First-principles data

tetragonal TaNi9Si2 [P4/mmm, no. 123] by DFT (r2SCAN) => Ta 5d partial density of states at the Fermi level per eV per Ta atom 0.19, Ni 3d partial density of states at the Fermi level per eV per Ni atom 0.30, Si 3p partial density of states at the Fermi level per eV per Si atom 0.30
orthorhombic Ba3MgGa4 [Pmmn, no. 59] by DFT (r2SCAN) => Ba 5d partial density of states at the Fermi level per eV per Ba atom 0.54, Ga 4s partial density of states at the Fermi level per eV per Ga atom 0.018, Ga 4p partial density of states at the Fermi level per eV per Ga atom 0.27